Calculated properties

crystal  symmetry  system  functional  remark  result
MoO$_{2}$Br$_{2}$ adsorbed on Si-terminated Mo$_{3}$Si(110) precovered with 11.8 O per nm²  -  1.35 nm² of surface per periodic cell  RPBE//rev-vdW-DF2  the same calculation in rev-vdW-DF2 missed its lab check on clean surfaces; the surface itself rearranges; the layer rearranges into a higher form than its reference, and a lower one may exist; it may split as it lands; the layer has a lower arrangement that the search missed  change in E$_{ads}$ with respect to the pristine surface (positive = less strongly bound) 1.44 eV
gaseous NbF2  -  name: niobium difluoride  binary-encounter-Bethe (BEB) theory on G0W0 levels//ωB97X-D3(BJ)  not checked against measurements  total electron-impact ionization cross section Q$_{ion}$(10 eV) 0.354 Å²; total electron-impact ionization cross section Q$_{ion}$(12 eV) 0.867 Å²; total electron-impact ionization cross section Q$_{ion}$(15 eV) 1.53 Å²; total electron-impact ionization cross section Q$_{ion}$(20 eV) 3.04 Å²; total electron-impact ionization cross section Q$_{ion}$(30 eV) 5.07 Å²; total electron-impact ionization cross section Q$_{ion}$(50 eV) 6.82 Å²
wurtzite AlN  P63mc  Zn on Al's site next to a vacancy of N, net spin 1 μB at charge -1 and 0 μB at charge -2  DD-r²SCAN  a lower electronic state was found; such values missed their lab check  lattice relaxation energy in charge state -1, starting from the relaxed structure of charge state -2 0.84 eV; Huang-Rhys parameter for charge state -1, from the relaxed geometry of charge state -2 17; effective phonon energy ħΩ in charge state -1, along the -1/-2 configuration coordinate 42 meV; lattice relaxation energy in charge state -2, starting from the relaxed structure of charge state -1 0.80 eV; Huang-Rhys parameter for charge state -2, from the relaxed geometry of charge state -1 16; effective phonon energy ħΩ in charge state -2, along the -1/-2 configuration coordinate 43 meV
amorphous Si$_{40}$O$_{70}$ (SiOₓ, x = 1.75)  -  reaction Si-Si + HBr → Si-Br + H-Si of one molecule with one Si-Si bond, at one representative 2.38 Å bond, attacked Si coordinated to 3 O and 1 Si, leaving Si coordinated to 3 O and 1 Si at 107°, 108° and 118° to that bond  r²SCAN on r²SCAN+rVV10 geometries  the same calculation in r2SCAN+rVV10 missed its lab check on reaction energies; the glass is a bond-switching model  reaction energy ΔE referenced to the isolated molecule and the bare glass, negative if favorable 0.74 eV
surface reaction Hf(NH$_{2}$)I_ads → HfI_ads + NH$_{2}$_ads at the Hf/N-terminated (100) surface of HfN  -  -  r²SCAN+rVV10//rev-vdW-DF2  this method puts whole depositions too far uphill  energy of reaction with all species adsorbed separately 1.30 eV
SiH$_{2}$I$_{2}$* → SiH$_{2}$I* + I* on F-precovered, Si-terminated NbSi$_{2}$(10$\bar{1}$2) (16.3 F/nm²)  -  1.53 nm² of surface per periodic cell  RPBE//rev-vdW-DF2  the layer has a lower arrangement that the search missed; the surface itself rearranges; the layer rearranges into a higher form than its reference, and a lower one may exist; may include a further rebuilding of the surface; only an estimate, as no saddle converged; it binds differently on the clean surface  change in transition-state energy from the clean surface, with both energies relative to the gas 3.33 eV
gaseous NH2F  -  name: fluoroamine  G0W0@ωB97X-D3(BJ)//ωB97X-D3(BJ)  -  electron binding energy of occupied level 1, numbered downward from the highest with degenerate levels taken together 11.6 eV; electron binding energy of occupied level 2, numbered downward from the highest with degenerate levels taken together 14.5 eV; electron binding energy of occupied level 3, numbered downward from the highest with degenerate levels taken together 16.3 eV; electron binding energy of occupied level 4, numbered downward from the highest with degenerate levels taken together 18.2 eV; electron binding energy of occupied level 5, numbered downward from the highest with degenerate levels taken together 18.9 eV
O vacancy with added 2 H near the interface of amorphous Al2O3 on SnO(001)  -  distance from interface 1 into the SnO: 2.7 Å  HISS  one site in one model; not checked against measurements  total detachment energy of 2 H to free atoms at unchanged charge state 0 4.27 eV
H$_{2}$F$_{3}$⁻-mediated Si–N bond breaking in the Si(NH$_{2}$)F$_{2}$-N(SiH$_{3}$)$_{2}$ cluster model of silicon nitride in water  -  1 M etchant, 3 more waters treated explicitly, associative channel  ωB97M-V/C-PCM//B3LYP-D4  this method missed its lab check; the change with temperature is unreliable; ωB97M-V's Si-N barriers are far below those from measured etch rates  log10 of the reaction rate per bond in 1/s from the Eyring equation at 80 °C with 1 M etchant 5.1
amorphous indium zinc oxide with an atomic In:Zn ratio of 1:3  -  O atom (neighbours Zn at 1.91 Å (which has 4 O), Zn at 1.93 Å (4 O), In at 2.08 Å (4 O); 2.58 Å from the defect) at an O vacancy holding two H (charge 0; as two H on metals; the missing O was bonded to 3 In and 1 Zn; nearest metals In at 1.7 Å, Zn at 2.3 Å, In at 2.4 Å, In at 2.7 Å and In at 3.6 Å)  r²SCAN  not checked against measurements; a learned potential made the glass; with the core hole its sign may differ  O 1s binding energy shift without final-state effects, relative to the O average in the defect-free film -0.97 eV; initial-state ΔBE(O 1s) vs. the same atom without the defect -0.69 eV
monoclinic ZrO2  P21/c  Ga on Zr's site next to Hf on Zr's site, charge 0, spin 1/2, about C1 symmetry, nucleus: Zr with 7 O at 2.05 to 2.29 Å, 2.29 Å from the atom with the most spin  DD-PBE0 on HSE06 geometries  a lower, rearranged state exists; the isotropic part is numerically unsure by about 3 MHz; the isotropic part lacks core polarization  a$_{iso}$(⁹¹Zr) 8.70 MHz
Al_Cd-doped wurtzite CdSe (P63mc, 2.78% of Cd sites, 4.9×10²⁰ cm⁻³)  -  neutral dopants in a periodic supercell, lattice constants fixed at the undoped r2SCAN+rVV10 values, without SOC  TASK on r²SCAN geometries  the same calculation in HSE06 missed its lab check  E$_{F}$ relative to the VB edge 2.991 eV; energy upshift ΔE of the fundamental absorption edge 1.054 eV; m*$_{opt}$ (electrons) 0.343 m_0; unscreened plasma frequency 1.40 eV
bare h-La$_{2}$O$_{3}$(0001)  -  intact adsorbed MeOH, areal coverage of 0.83 per square nanometer  r²SCAN on r²SCAN+rVV10 geometries  at best metastable, as a reacted form is lower  adsorbate-induced vacuum level shift relative to the adsorbate-free surface 0.01 eV
Si-doped 2H-WSe$_{2}$ (P63/mmc) with 2.08% of Se sites substituted (6.7×10²⁰ cm⁻³)  -  layered bulk, periodic dopants (q = 0), undoped r2SCAN+rVV10 cell, w/o SOC  TASK on r²SCAN+rVV10 geometries  not checked against measurements; one dopant per cell can't show mixed charge states  number of free charge carriers in the host bands per impurity atom 0.00
monoclinic hafnia  P2$_{1}$/c, no. 14  nearest-neighbor Sr$_\text{Hf}$–F$_\text{i}$ pair, charge state -3  r²SCAN  -  Bader charge on a single O atom at 3.6 Å from the defect centre -1.35 e; Bader charge on a single O atom at 3.7 Å from the defect centre -1.35 e; Bader charge on a single O atom at 4.0 Å from the defect centre -1.27 e
amorphous indium gallium oxide with an atomic In:Ga ratio of 1:1  -  O atom (bonded to 2 In and 1 Ga at 1.85 to 2.17 Å), sample 5, generated by quenching, no defect introduced  r²SCAN  such values missed their lab check; a learned potential made the glass  ¹⁷O NMR quadrupolar coupling parameter C_Q 5.95 MHz; electric field gradient asymmetry parameter 0.34
bond scission in adsorbed SiF$_{4}$ yielding SiF$_{3}$* + F* on the Si/Ti-terminated (131) plane of the C54 polymorph of TiSi$_{2}$ (Miller indices for a < b < c)  -  -  r²SCAN+rVV10//rev-vdW-DF2  not checked against measurements  energy of reaction with all species adsorbed separately -1.44 eV
hafnon (hafnium silicate)  -  nearest-neighbor Si$_\text{Hf}$–v$_\text{Hf}$ pair, charge 0, spin 1, about C1 symmetry, nucleus: Hf with 8 O at 1.99 to 2.37 Å, 2.37 Å from the atom with the most spin  PBEsol on HSE06 geometries  the isotropic part lacks core polarization  A$_{iso}$(¹⁷⁷Hf) -5.90 MHz; axial part (A∥ − A$_{iso}$)/2 of the ¹⁷⁷Hf hyperfine tensor -0.26 MHz
metal–insulator–metal stack of o-Hf$_{0.5}$Zr$_{0.5}$O$_{2}$ and two W(001) contacts, enriched in oxygen by 6.0 atoms per nm²  -  O atom (bonded to 2 W at 2.19 to 2.20 Å and 2 Hf at 2.23 to 2.25 Å; 2.6 Å from the defect's centre; 1.6 Å into the orthorhombic Hf0.5Zr0.5O2 from the electrode's outer plane that the polarization points away from) at an O vacancy (1.4 Å outside the electrode's outer plane that the polarization points away from) in a stack  PBEsol ΔSCF on r²SCAN geometries  atoms' shifts narrowly missed their lab check; one small model of the interface; the stack has a lower, rebuilt form; atoms move off their sites; the defect has rebonded away from its first site  O 1s core-level shift relative to the same atom in the defect-free structure 0.73 eV; O 1s ΔBE, initial-state part (with defect minus without, same atom) 0.71 eV; contribution of final-state screening to the oxygen 1s XPS shift compared with the same atom without the defect 0.02 eV
gas-phase ion-pair formation e⁻ + MgCp(CF3) → MgCp⁺ + CF3⁻ + e⁻  -  -  r²SCAN-D4//ωB97X-D3(BJ)  not checked against measurements  E$_{th}$ (thermochemical, 0 K) 7.81 eV
tungsten (W)  Im$\bar{3}$m, no. 229  ordered Re-for-W substitution (1 per 16 W sites), W$_{15}$Re cell in Pm-3m, no net charge, uniaxial-stress tension in [100], other stress components zero  r²SCAN  -  length of the most stretched W–W bond at 12.5% tensile strain 3.556 Å; length of the most stretched W–W bond at 13.6% tensile strain 3.594 Å; length of the most stretched W–W bond at 15% tensile strain 3.651 Å; length of the most stretched W–W bond at 17.5% tensile strain 3.748 Å
bare Ir(111) surface  -  band of the symmetric Ru-C stretch of CH bonded to two C and Ru (one mode per cell) at the reacting site after the step RuCp2 → Ru(C5H5)* + C5H5*, cell covering 1.0 square nanometres  r²SCAN+rVV10  not checked against measurements; the product may have lower forms  IR intensity per cell with the field normal to the surface 1.0 km/mol
amorphous In$_{2}$O$_{3}$  -  In atom (bonded to 5 O; 3.72 Å from the defect) at interstitial H (charge -1; as a hydroxyl; nearest metals In at 2.6 Å, In at 2.7 Å, In at 2.7 Å, In at 2.8 Å and In at 2.9 Å)  HSE06 on r²SCAN geometries  such values missed their lab check, which had only other elements; a learned potential made the glass; it may ionize in a larger cell; metals trap two of the electrons, and in HSE06 such forms are almost never as stable as charge +1; includes a lasting rearrangement of the glass  QCC C_Q for In-115 -239 MHz
α-aluminum oxide  -  nearest-neighbor Ge$_\text{Al}$–Zn$_\text{Al}$ pair, charge -1, spin 1/2, about C3 symmetry, nucleus: Zn with 6 O at 1.93 to 2.22 Å, part of the defect, 2.8 Å from the atom with the most spin  DD-PBE0 on HSE06 geometries  this charge is never the stable one; the isotropic part lacks core polarization  isotropic hyperfine coupling constant of ⁶⁷Zn -1.10 MHz; ⁶⁷Zn anisotropic hyperfine constant b (A∥ = a + 2b) 0.09 MHz
vacancy on the C site near the SiO$_{2}$-on-4H-SiC(11$\bar{2}$0) interface  -  in 4H-SiC, 5.3 Å from interface 1, site coordinated by 4 Si  r²SCAN  one site in one model; the same calculation in HSE06 missed its lab check  defect level (+2/+1) above E$_{V}$ of 4H-SiC 1.10 eV; defect level (+1/0) above E$_{V}$ of 4H-SiC 1.31 eV; defect level (0/-2) above E$_{V}$ of 4H-SiC 2.39 eV
zero-bias junction of FE Hf$_{0.5}$Zr$_{0.5}$O$_{2}$(001) (Pca2_1) with Ti-terminated TiN(111) on both sides  -  8 cation planes thick, ordered alloy, rock-salt TiN strained to fit the film, abrupt single-domain model, polarization counted from cubic fluorite, with Zr in place of all the outermost cations at its top interface, polarized away from the top interface  PBEsol on r²SCAN+rVV10 geometries  the same calculation in HSE06 missed its lab check; the film became distorted at an interface  electron Schottky barrier height with polarization pointing away from the interface 0.84 eV; electron barrier height for polarization directed toward the interface 0.30 eV; hole barrier height for polarization directed away from the interface 3.17 eV; hole barrier height for polarization directed toward the interface 3.71 eV
4H-silicon carbide  -  nearest-neighbor F$_\text{C}$–Ge$_\text{Si}$ pair, 4H polytype, charge +3, on the C site with 4 Si at 1.88 to 1.90 Å and the Si site with 4 C at 1.89 to 1.90 Å, atom: Ge with 3 C at 1.89 Å and 1 F at 2.36 Å, part of the defect  r²SCAN ΔSCF  such values missed their lab check  Ge 2p binding energy minus that of germanium substituting for silicon in charge state 0 2.04 eV; initial-state Ge 2p binding-energy shift with respect to the Ge_Si defect with charge 0 2.13 eV; final-state component of the Ge 2p CLS (vs. Ge_Si with q = 0) -0.09 eV
(101) surface of α-cristobalite SiO$_{2}$ with a single-silanol density of 4.9 nm⁻²  -  surface O atom (bonded to Si, and to Sb of the adsorbate; 0.4 Å below the adsorbate-free surface's top heavy atom) beside the adsorbed product of the step O-H* + SbBr3 → O-SbBr2* + HBr, areal coverage of 0.61 per square nanometer  HSE06 ΔSCF on r²SCAN+rVV10 geometries  its lab check passed, but had no case like this; the product may have lower forms; less sure, as electrons probably drifted into a level that the hole pulls down  BE(O 1s) relative to E$_{vac}$ of the surface prior to adsorption (single-line experimental calibration) 536.99 eV; XPS chemical shift of O 1s from the substrate component -0.96 eV
beta-gallium(III) oxide  -  Co$_\text{Ga}$, gallium site having 6 oxygen neighbours, mean distance 2.00 Å, excess of spin-up over spin-down worth 2 μB at charge 0 and 3 μB at charge -1, charge 0 relaxed to a metastable form  HISS  a lower electronic state was found; the host also self-traps holes; such values missed their lab check  full width at half maximum of the emission band at 0 K for hole capture at charge -1 0.58 eV
carbon-doped oxide (SiCOH) with one CH3 for every three Si (amorphous Si$_{30}$C$_{10}$O$_{55}$H$_{30}$ model)  -  reaction Si-O + H2S → Si-SH + H-O of one molecule with one Si-O bond, single reaction site picked for a low TS: breaking bond 1.62 Å, first shell of attacked Si 4 O, first shell of leaving O 2 Si, angle at leaving atom 122°  PBE0-D3(BJ) on r²SCAN+rVV10 geometries  not checked against measurements; the glass is a bond-switching model  energy of the pre-reaction complex relative to the gas-phase molecule and the bare glass -0.48 eV
gas-phase reaction RuCl2 → RuCl + Cl  -  -  a collision-limit estimate on CCSD(T)//PBE0-D3(BJ)  not checked against measurements; spin-orbit coupling is treated only roughly; the program warned about an electronic state  upper limit of log10 k∞ (k∞ in s⁻¹) at 200 °C -27.6; upper limit of log10 k∞ (k∞ in s⁻¹) at 300 °C -19.9; upper limit of log10 k∞ (k∞ in s⁻¹) at 400 °C -14.5
N_3≡P configuration, P substituting for the dangling-bond Si, near the interface of Si$_{3}$N$_{4}$ on the polar GaN faces  -  amorphous Si$_{3}$N$_{4}$ on GaN(000$\bar{1}$) (N face), interface no. 2, 5.1 Å from the interface into the Si$_{3}$N$_{4}$  HSE06  one site in one model; a metastable level; the defect moves or rebonds away from this site; this method missed its lab check  (+2/+1) charge transition level above the VBM of GaN 1.18 eV